Computed values

crystal	symmetry	theory	lowest optical phonon at the zone centre (negative if imaginary) [cm⁻¹]
tetragonal AuPd2Fe	P4/mmm, #123	EAM (force field)	85.12